{"formula": "rhombohedral ordered Rb0.8K0.2H", "sg": "No. 166", "xc": "r2SCAN", "cell volume per atom [Å3/atom]": 26.1}